Computed values

formula; symmetry; system; theory; remark; calculated energy gap [eV]; experimental value
Cu1 O6 Ta1 Te1; C2/m; no spin; HSE06; -; 1.1; -
As1 Cl4 Cs10 P1 S8; Imm2; -; HSEsol; -; 3.3; -
Ba4 Mo3 O10; I4/mmm; -; HSE06; -; 0.0; -
Ca4 O1 Sn2; I4_1/amd; -; HSE06; -; 0.0; -
Hg8Cd3RhTe8S4; Cm; -; HSE06; -; 0.6; -
Ag2 Al1 B1 S4; I-4; -; r2SCAN; -; 2.6; -
F6 K1 Zn2; P-31m; -; r2SCAN; -; 0.0; -
Al32 C16 S8 Se7 Te1; I-4; -; r2SCANh; -; 2.3; -
CCPS; C2/c; -; HSE06; -; 1.9; -
Ag1 Bi8 Ga16 S31; P1; -; HSE06; -; 0.8; -
Ga7 La8 O24 Sb1; P-1; -; HSE06; -; 3.3; -
HfZrO4; P21; -; r2SCAN+rVV10; -; 4.6; -
Mo3 O36 Sc17 Ti1; P1; -; HSE06; -; 1.7; -
Ge1 Nd2 O5; P2_1/c; -; HSE06; 4f levels left out; 5.7; -
orthorhombic chromium monoboride; -; -; r2SCAN; -; 0.0; band gap 0 eV (orthorhombic, Bf type, metallic, no gap)
Cs2 In7 Sb1; P4mm; -; r2SCAN+rVV10; -; 0.0; -
AgMg2GaTe4; I-42m; -; an optimally tuned hybrid with spin-orbit coupling; -; 2.5; -
Cu16 N32 P15 Ta1; I-4; -; r2SCANh; -; 2.7; -
Ag2 Cd1 S1 Se3 Sn1; Pc; -; HSE06; -; 1.2; -
C4 F12 P2; P2_1/c; -; DD-r2SCANH; -; 7.8; -
K2 Mg1 Te2; Ibam; -; HSE06; -; 3.3; -
CuGa5Te8; P-42m; -; r2SCAN; -; 0.6; -
Cs12 Hg11 Pb1 Sb12 Se36; Cm; -; HSEsol; -; 1.7; -
Ag16 Cu8 N1 P7 S32; I-4; -; r2SCANh; -; 1.5; -